Q: What does DFT (PBEsol) give for orthorhombic MoCoNi2Si5 (Imm2)?
A: The energy of formation is -0.4 eV per atom.

Q: What does DFT-LDA give for a sheet of Ge2PtSe2Te2 (C2/m) (1 layer) (remark: doubtful: it includes the strain energy of another functional's geometry)?
A: The energy of formation is -0.2 eV per atom.

Q: What does PET-OMAD-S (machine-learned potential) give for orthorhombic Pd4Ag (Immm)?
A: The energy of formation is 0.0 eV per atom.

Task: estimate the DFT (PBEsol) result for orthorhombic ordered Sc2PSe0.25S0.75 (Fmm2).
Answer: energy of formation -1.8 eV per atom

Q: What does r2SCAN meta-GGA give for monoclinic ordered Hf0.75Ti0.25WAs2 (Cm)?
A: The energy of formation is -0.5 eV per atom.

Q: What does SevenNet-0 (machine-learned potential) give for Rh2CoRu5Ni4 (Cm)?
A: The energy of formation is 0.1 eV per atom.

Q: What does r2SCAN meta-GGA give for BaSiSe3 (C2/m)?
A: The energy of formation is -1.3 eV per atom.

Task: estimate the PET-OMat-S+D3(BJ) (machine-learned potential) result for orthorhombic ordered Hf0.5Zr0.5PdGe (Pmn2_1).
Answer: energy of formation -0.9 eV per atom